Simulation summary

crystal; symmetry; system; method; result
RuAs3; P-1; -; SevenNet-l3i5 (machine-learned potential); atomic volume 18.7 A^3/atom
Sc2TiZn3(110) slab; #123; 9.1 Å film; vdW-DF-cx; density of states N(E) averaged over approximately E_F ± 0.2 eV 1.292 states/eV per atom
Pd7Au3(100) slab; #12; 14.0 Å film; EAM (force field); surface energy γ 1.56 J/m²
In6NP3As2; #8; neutral In vacancy (V_In) (site 1 of 6), 36-atom cell; r2SCAN; maximum host-atom displacement Δr_max 2.399 angstrom
half-Heusler YbPtSb; -; neutral N in an interstitial position (N_i), 24-atom cell; PBEsol; density of states N(E) averaged over approximately E_F ± 0.4 eV 4.738 states/eV per atom
Fr2PtH2; #139; -; HISS; theoretical energy gap 2.18 eV
NbWS3Se; -; substitutional Br on the Se site (Br_Se) in a sheet, 1 in 6; HSEsol+SOC; density of states N(E) averaged over approximately E_F ± 0.4 eV 0.253 states/eV per atom
YMn2B2; #139; -; PET-OMat-S (machine-learned potential); "elastic constant C44 120.7 GPa; ν_VRH 0.116"
Al6P5Sb; #5; -; HISS; electron effective mass 0.29 m₀
Ca2ScPt7P3; #119; neutral Pt vacancy (V_Pt) (site 2 of 4), 26-atom cell; optB86b-vdW; density of states N(E) averaged over approximately E_F ± 0.4 eV 0.354 states/eV per atom
FrZnBi; -; thin film exposing the (11-20) face, about 9 Å thick; BEEF-vdW; conduction band minimum below the vacuum level 2.99 eV
Al4PAsSb2; Amm2; -; HSE06; "theoretical maximum gap around the Fermi energy 1.281 eV; theoretical energy of the lowest unoccupied state relative to the highest occupied state 1.281 eV"